Calculated properties

Formula	Case	Method	Remark	Result
a free-standing (001) film of 6 cation layers cut from monoclinic (P21/c) HfO2	with 1 H2O taken up on each face per 26 Å² cell	HSE06 on r2SCAN+rVV10 geometries	the same calculation in r2SCAN+rVV10 missed its lab check	surface energy (mean of both faces, relative to the crystal and free H2O at 0 K) 0.46 J/m²; energy change from the bare film (per H2O taken up, negative if favorable) -1.898 eV
free-standing (1̄11) slab of monoclinic (P21/c) ZrO₂ with 5 cation layers	4 × (O → 2 F) per face per cell, cell area 44 Å²	LDA on r2SCAN+rVV10 geometries	not checked against measurements	surface energy (mean of both faces, relative to the crystal and free HF and H2O at 0 K) -1.21 J/m²; energy relative to the bulk monoclinic (P21/c) phase and free HF and H2O at 0 K -336.0 meV per cation; energy change from the bare film (per O replaced by 2 F, taking up HF and giving off H2O, negative if favorable) -1.736 eV; magnitude of the difference between its faces' vacuum levels 0.00 eV